First-principles data

LDA run on Sn6Co4Ca, (001)-oriented film, ~9 Å thick, indexed on the ordered crystal's axes, outermost Sn replaced by Pb finished: N(E) within ~0.2 eV of EF = 0.570 states/eV per atom
PBEsol run on InPt6Mg5(001) surface [No. 71], 18.8 Å thin film finished: N(E) within ~0.2 eV of EF = 0.315 states/eV per atom
BEEF-vdW run on ThCd2 [P6/mmm] (remark: doubtful) finished: N(E) within ~0.2 eV of EF = 0.890 states/eV per atom, mean Fermi velocity ⟨vF⟩ = 4.116 10⁵ m/s
PBEsol run on Sc3Mg5(100) surface [No. 139], 7.5 Å thin film finished: N(E) within ~0.2 eV of EF = 1.224 states/eV per atom
PBEsol+SOC run on Al4Ni2PtCo(110) surface [No. 99], 4.1 Å thin film (remark: doubtful) finished: N(E) within ~0.2 eV of EF = 0.824 states/eV per atom
vdW-DF3-opt2 run on In2La6Sb, (10-10)-oriented film, roughly 8 angstroms thick, using the ordered phase's crystallographic axes finished: N(E) within ~0.2 eV of EF = 1.681 states/eV per atom
r2SCAN run on AlIn2Sb3(100) surface [No. 59], 5.0 Å thin film (remark: doubtful) finished: N(E) within ~0.2 eV of EF = 0.275 states/eV per atom
HISS run on Y6Ru5Ag, (001) film, about 7 Å thick ({110} on the underlying cubic axes), with Rh for the outermost Ru (remark: doubtful) finished: N(E) within ~0.2 eV of EF = 0.474 states/eV per atom
r²SCAN+SOC run on RuPt4Pd3 [I4/mmm] finished: N(E) within ~0.2 eV of EF = 1.410 states/eV per atom
LDA run on TiScSi, (001)-oriented film, ~7 Å thick, indexed on the ordered crystal's axes, outermost Sc replaced by Zr (remark: doubtful) finished: N(E) within ~0.2 eV of EF = 1.214 states/eV per atom
r²SCAN+SOC run on V3W5 [P4/mmm] finished: N(E) within ~0.2 eV of EF = 0.524 states/eV per atom
PBEsol run on InTi5(010) surface [No. 38], 4.4 Å thin film finished: N(E) within ~0.2 eV of EF = 1.694 states/eV per atom